{"formula": "Zn₂PtO₄", "sg": "#74", "case": "temperature: 300", "xc": "Boltzmann equation in r²SCAN", "average lattice thermal conductivity at room temperature (r2SCAN) [W/mK]": 20.3, "lattice thermal conductivity along the least conductive direction at room temperature (BTE, r2SCAN) [W/mK]": 15.22, "r2SCAN Boltzmann-transport lattice thermal conductivity anisotropy (highest/lowest direction) at room temperature": 1.84, "mean ratio of phonon line width to phonon frequency at room temperature (DFT-BTE, r2SCAN) [%]": 1.46, "proportion of κL due to wave-like phonon tunnelling at room temperature (Boltzmann equation, r2SCAN) [%]": 1.59}
{"formula": "Fe₂CoPt", "sg": "#123", "xc": "DFT-r2SCAN", "largest atom-resolved magnetic moment [μ_B]": 3.19, "net magnetization [T]": 0.00, "abs((N_↑ − N_↓)/(N_↑ + N_↓)) at EF [%]": 0.00, "ferromagnetic stabilization energy relative to the lowest competing magnetic order [meV per magnetic atom]": -4}
{"formula": "Hf₂Nb₉Tc", "sg": "#12", "xc": "DFT-r2SCAN", "heat of formation [eV atom⁻¹]": -0.1}
{"formula": "Co₂NiInSn₂", "sg": "#65", "xc": "DFT-r2SCAN", "density [g/cc]": 8.54, "cohesive energy per atom [eV atom⁻¹]": 3.90, "electronic DOS g(EF) [per eV per atom]": 0.337}
{"formula": "cinnabar-type HgSe", "sg": "P3221", "xc": "DFT-r2SCAN", "r2SCAN high-frequency relative permittivity": 9.93, "experiment": "HgSe (cubic, F-43m): electronic permittivity 11"}
{"formula": "Re2IrGaGe4", "sg": "P-4n2", "xc": "DFT-r2SCAN", "shear elastic modulus [GPa]": 95, "elastic modulus [GPa]": 244}
{"formula": "Cd2In3", "sg": "I-43d", "xc": "DFT-r2SCAN", "heat of formation [eV atom⁻¹]": 0.1}
{"formula": "Ti₂SnO₆", "sg": "#15", "xc": "DFT-r2SCAN", "heat of formation [eV atom⁻¹]": -2.8}
{"formula": "ReRuOsB₆", "sg": "#38", "xc": "DFT-r2SCAN", "incompressibility [GPa]": 339}
{"formula": "PtSnO₄ (130) surface", "sg": "#65", "xc": "DFT-r2SCAN", "remark": "may be polar", "surface energy γ [J m-2]": 1.5}
{"formula": "MgW2O6", "sg": "P21/c", "xc": "DFT-PBEsol", "density [g/cc]": 8.20, "energy above the lowest-energy combination of other phases [meV per atom]": 42}
{"formula": "Cu₄CdZnO₈", "sg": "#13", "xc": "r²SCAN's bands fitted to HSE06's (with spin-orbit coupling)", "bandgap of the input band structure (HSE06 with SOC) [eV]": 1.81}
{"formula": "YAg₃OBr₃Cl", "sg": "#129", "xc": "r²SCAN with the gap of HSE06, with independent particles", "film extinction coefficient at 193 nm": 1.09, "film RI at 193 nm": 2.28}
{"formula": "Al₂SiTe", "sg": "#122", "case": "temperature: 300, mass of: Si, mass: 72.6", "xc": "Boltzmann equation in r²SCAN+rVV10, with Si's mass set to 72.6", "average lattice thermal conductivity at room temperature (BTE, r2SCAN) with the atomic mass of one element changed [W/mK]": 23.31, "phonon thermal conductivity κph in the highest-κ direction at room temperature, from the Boltzmann equation with r2SCAN and a modified mass for one element [W/mK]": 24.05, "lattice thermal conductivity along the least conductive direction at room temperature (BTE, r2SCAN, one element's atomic mass modified) [W/mK]": 21.81, "κL,max/κL,min at room temperature (r²SCAN, BTE, mass of one element modified)": 1.10, "r2SCAN BTE isotope-pure κph at room temperature, averaged over directions, with one element assigned a different mass [W/mK]": 24.17, "average phonon linewidth-to-frequency ratio at room temperature from the r2SCAN Boltzmann transport equation with the mass of one element modified [%]": 0.74}
{"formula": "Sc₄SbTeBr₄", "sg": "#10", "xc": "DFT-r2SCAN", "optical transmission window width above the lowest-energy plasmon [eV]": 0.17, "photon-energy span of the hyperbolic band [eV]": 0.65, "C*": 4, "lightness L*": 44, "a*": -2, "b*": -3}
{"formula": "chalcopyrite cadmium tin arsenide (101) surface", "xc": "r²SCAN+rVV10", "surface energy γ [J m-2]": 0.8}
{"formula": "CrTaN₂ (101̄4) surface", "sg": "#194", "xc": "DFT-PBEsol", "vacuum work function [eV]": 4.0}
{"formula": "TcGa₂Sn", "sg": "#14", "xc": "r²SCAN+rVV10", "mean atomic volume [Å^3/atom]": 20}
{"formula": "AgGaSn2P4", "sg": "I-4", "xc": "DFT-r2SCAN", "heat of formation [eV atom⁻¹]": -0.1}
{"formula": "V₄Au₅N₃", "sg": "#187", "xc": "DFT-r2SCAN", "largest atom-resolved magnetic moment [μ_B]": 1.21, "ferromagnetic stabilization energy relative to the lowest competing magnetic order [meV per magnetic atom]": -31.3}
{"formula": "YThB5", "sg": "Pnma", "xc": "DFT-r2SCAN", "theoretical electronic band gap [eV]": 0.0}
{"formula": "LiSbO₂", "sg": "#15", "xc": "DFT-r2SCAN", "mean atomic volume [Å^3/atom]": 16}
{"formula": "V2ReMn", "sg": "Fm-3m", "xc": "DFT-r2SCAN", "shear elastic modulus [GPa]": 118, "elastic modulus [GPa]": 285}
{"formula": "MgI2", "sg": "Ibam", "case": "(110) surface", "xc": "r²SCAN+rVV10", "surface energy γ [J m-2]": 0.1}
{"formula": "AgAuHg", "sg": "#107", "xc": "r²SCAN+rVV10", "heat of formation [eV atom⁻¹]": 0.0}
{"formula": "Ag₃ZrTeI₅", "sg": "#8", "xc": "r²SCAN+rVV10", "net magnetic moment μ [μB/atom]": 0.0}
{"formula": "Ca₄AgO₅", "sg": "#87", "xc": "r²SCAN, for the best-conducting or the mean polarisation", "Epl of the lowest plasmon mode (best-conducting or average polarization) [eV]": 1.84}
{"formula": "cobalt(II) sulfide", "sg": "#216", "xc": "DFT-r2SCAN", "shear elastic modulus [GPa]": 37, "elastic modulus [GPa]": 93}
{"formula": "LaNiBi", "sg": "#216", "xc": "DFT-r2SCAN", "net magnetic moment μ [μB/atom]": 0.0}
{"formula": "Hf₄Ni₄GaGe₂Sb", "sg": "#121", "xc": "DFT-r2SCAN", "heat of formation [eV atom⁻¹]": -0.8}
{"formula": "CaIn₂P₂", "sg": "#194", "xc": "r²SCAN+rVV10", "net magnetic moment μ [μB/atom]": 0.0}
{"formula": "Cs₃TaTe₂S₂", "sg": "#62", "xc": "r²SCAN+rVV10", "energy above the lowest-energy combination of other phases [meV per atom]": -4}